Calculated properties

When AuMg₂Ni (P4/mmm, #123) (+0.5% biaxial strain in the (110) plane) is calculated with DFT-PBE, the density of states within about 0.2 eV of the Fermi level is 0.463 states/eV per atom, the mean Fermi velocity is 6.727 10⁵ m/s, the energy relative to the unstrained cell is 0.182 meV/atom and the mean in-plane stress, positive in tension is 0.237 GPa.

When SSeTe₂Zn₄ (Cm, #8) is calculated with DFT-PBEsol, the formation energy is -0.52 eV per atom.

When an atomically thin sheet of HfSSe (+1.6% biaxial strain in its plane) is calculated with DFT (LDA), the energy relative to the unstrained cell is 5.130 meV/atom and the mean in-plane stress, positive in tension is 1.441 N/m.

When rutile tungsten dioxide (P4₂/mnm, #136) is calculated with DFT (r2SCAN) (remark: without LO-TO splitting), the highest zone-center phonon frequency is 722 cm⁻¹.

We ran HSE06@PBE on In5GaP6 (Pm) (-3% uniaxial strain along [010]) and found that its calculated band gap is 1.42 eV.

When Bi₂CdSi (I-42d, #122) is calculated with AM05, the lowest optical phonon at the zone centre (negative if imaginary) is 11.70 cm⁻¹.

We ran DFT (LDA) on AsGe₂S₅Sb (P3m1, #156) and found that its hole mass (harmonic mean over directions) is 1.217 m_e.

We ran optB86b-vdW on NbReV₂Zr₂ (C2/m, #12) (+3% biaxial strain in the (010) plane, other dimensions held) and found that its density of states within about 0.2 eV of the Fermi level is 1.228 states/eV per atom.